DFT results

We ran r2SCAN+rVV10 on K2ZnS2 (Ibam, #72) (face: (0 1 0), rich: S) and found that its surface energy of the lowest termination of (010) at the S-rich limit is 0.30 J/m².